Simulation summary

crystal	case	functional	remark	¹⁷O quadrupolar coupling constant C_Q [MHz]	η (EFG)
amorphous InGaZnO4 of low density (5.53 g/cm³)	O atom (neighbours Zn at 1.95 Å (which has 4 O), Zn at 2.11 Å (4 O), In at 2.11 Å (6 O), In at 2.13 Å (5 O); 2.34 Å from the defect) at interstitial H (charge -1; as H on metal; nearest metals Zn at 1.6 Å, Zn at 1.7 Å, Zn at 2.9 Å, Zn at 3.1 Å and In at 3.3 Å)	HSE06 on r2SCAN geometries	such values missed their lab check; a learned potential made the glass; usually not the lowest form at this charge; the sign means little, as η is near 1	-1.91	0.88